First-principles data

Compound; Case; Method; Remark; ΔEsw (switching barrier) [meV per formula unit]
boron- and lutetium-codoped wurtzite AlN, with 8.33% and 8.33% of cation sites occupied, respectively; cell relaxed to zero stress, single Al₄₀B₄Lu₄N₄₈ SQS, all units switched together via the layered hexagonal phase; HSE06 on r²SCAN+rVV10 geometries; not checked against measurements; 263.2